{"compound": "intermetallic Mo3Ni", "space_group": "No. 221", "method": "DFT-PBE", "elastic stiffness c44 [GPa]": 132.4, "Poisson's ratio (Hill)": 0.360, "polycrystalline longitudinal sound velocity [km/s]": 5.877, "polycrystalline shear wave velocity [km/s]": 2.749, "θ_D from the mean sound velocity [K]": 376.9}
{"compound": "Li2AgSbO4", "space_group": "P-6m2", "method": "DFT-PBEsol", "V/N [Å3/atom]": 12.8}
{"compound": "intermetallic Fe4Co3", "space_group": "No. 146", "system": "under 2.5 GPa pressure", "method": "DFT-PBE", "net spin moment [Bohr magnetons per atom]": 2.13}
{"compound": "Cu3VO4", "space_group": "I-42m", "method": "r²SCAN+SOC", "V/N [Å3/atom]": 11.5}